crystal & system & theory & remark & result \\
\hline
m-HfO2 (011) slab in vacuum (P21/c, 3 cation layers) & clean slab & HSE06 on r2SCAN+rVV10 geometries & not checked against measurements; the k-mesh can miss a band edge & IP (surface with the higher vacuum level) 7.91 eV; IE (lower-E_vac face) 7.21 eV; χ (face with higher E_vac) 2.99 eV; electron affinity Eea of the termination with the lower vacuum energy 2.29 eV; calculated band gap (counting any surface states) 4.92 eV \\
m-ZrO2 (-111) slab in vacuum (P21/c, 5 cation layers) & HCl uptake: 1 per 44 Å² per face & r2SCAN+rVV10 & not checked against measurements; sensitive to the arrangement of H; the k-mesh can miss a band edge & two-surface average ionization energy (IE) 7.23 eV; electron affinity averaged over both surfaces 3.14 eV; calculated band gap (counting any surface states) 4.09 eV \\
m-Hf0.5Zr0.5O2 (-111) slab in vacuum (P21/c, 5 cation layers) & Hf and Zr ordered in alternating planes, 4 × (O → 2 F) per face per 44 Å² surface cell & one-shot HSE06 on r2SCAN+rVV10 orbitals and geometries & this method missed its lab check; the k-mesh can miss a band edge & E_vac − E_VBM(bulk) on the side with the higher vacuum level 10.65 eV; ionisation potential from the bulk valence band maximum at the lower-vacuum-level face 10.60 eV \\